Computed values

- Heusler VFe2Al: PET-OMat-S (machine-learned potential) cell volume per atom 11.6 Å³/atom
- FeCo3PtNi3 (P-4m2), -0.8% uniaxial strain along [001]: DFT (PBE) DOS near EF (about ±0.2 eV) 0.975 states/eV per atom, spin polarization ratio near the Fermi energy -61.44 %, largest local spin magnetic moment μ_spin 2.679 μ_B
- Pb2HfTiO6 (P4mm): AM05 directional harmonic mean hole mass ⟨1/mh*⟩⁻¹ 0.550 m0
- Pb7SSe3Te3 (Cm), +3% shear strain between [100] and [010]: DFT (PBEsol) (remark: doubtful: the gap is so narrow that the bands may be crossed or inverted) theoretical lowest direct bandgap 0.276 eV